{"compound": "ordered Na₀.₇₅Li₀.₂₅O", "space_group": "Amm2", "method": "HSE12s", "volume [Å³ per atom]": 13.7}